Simulation summary

Within r²SCAN molecular dynamics, the recoil ejection of Si from the surface of pristine Si₀.₅Ge₀.₅(100) in the p(2×2) asymmetric-dimer configuration (kick 50° from the outward normal at a random open azimuth to the Si atom, which has 3 Si-Ge bonds to the surface and lies 0.88 Å below the highest atom, 1.22 nm² cell at 0 K, one trajectory after a recoil of 7.029 eV) is found to have a height of the Si atom above its initial position at 115.31 fs of 3.53 Å and a height of the Si atom above its initial position at 148.07 fs of 4.01 Å.

Within r²SCAN molecular dynamics, the recoil ejection of Si from the surface of adsorbate-free buckled-dimer Si(100)-p(2×2) surface (kick along the outward normal to the Si atom, which has 4 Si-Si bonds to the surface and lies 1.46 Å below the highest atom, 1.18 nm² cell at 0 K, one trajectory after a recoil of 10.49 eV) is found to have a height of the Si atom above its initial position at 58.78 fs of 3.55 Å, a height of the Si atom above its initial position at 72.53 fs of 4.06 Å, a height of the Si atom above its initial position at 89.35 fs of 4.57 Å and a height of the Si atom above its initial position at 109.74 fs of 5.07 Å.